{"compound": "tetragonal Mn2 O4 Zn1", "space_group": "I4₁/amd, no. 141", "system": "gap: HSE06, wavelength: 193, period: 100, width: 30, height: 225", "method": "an index that was given by hand", "remark": "with an index that was given by hand", "wire grid polarizer contrast ratio at 193 nm [dB]": 59.1, "wire-grid polarizer transmittance at 193 nm [%]": 15, "film n at 193 nm": 2.16, "film extinction coefficient at 193 nm": 1.22}
{"compound": "Ni5SnSe2", "space_group": "I4/mmm", "method": "Meep, on r2SCAN", "wire grid polarizer contrast ratio at 193 nm [dB]": 20.8, "wire-grid polarizer transmittance at 193 nm [%]": 27}
{"compound": "CsCl-type TiZn", "method": "Meep, on r2SCAN", "wire grid polarizer contrast ratio at 193 nm [dB]": 33.9, "wire-grid polarizer transmittance at 193 nm [%]": 23}
{"compound": "β-LiGaO₂", "method": "Meep, on r2SCAN with the gap of HSE06", "wire grid polarizer contrast ratio at 193 nm [dB]": 6.7, "wire-grid polarizer transmittance at 193 nm [%]": 64}
{"compound": "triclinic Ag3 Au2", "space_group": "P1̄, no. 2", "method": "Meep, on r2SCAN", "wire grid polarizer contrast ratio at 193 nm [dB]": 10.0, "wire-grid polarizer transmittance at 193 nm [%]": 23}
{"compound": "rhombohedral Li1 Sb1 Te2", "space_group": "R3̄m, no. 166", "system": "gap: own, wavelength: 193, period: 100, width: 30, height: 150", "method": "Meep, on r2SCAN+rVV10", "wire grid polarizer contrast ratio at 193 nm [dB]": 8.8, "wire-grid polarizer transmittance at 193 nm [%]": 22}
{"compound": "orthorhombic Ba1 Cu3 O4", "space_group": "Cmmm, no. 65", "method": "Meep, on r2SCAN with the gap of HSE06", "wire grid polarizer contrast ratio at 193 nm [dB]": 16.2, "wire-grid polarizer transmittance at 193 nm [%]": 41}
{"compound": "monoclinic Ba2 Cu1 I1 O2", "space_group": "P2₁/m, no. 11", "method": "Meep, on r2SCAN with the gap of HSE06", "wire grid polarizer contrast ratio at 193 nm [dB]": 14.1, "wire-grid polarizer transmittance at 193 nm [%]": 46}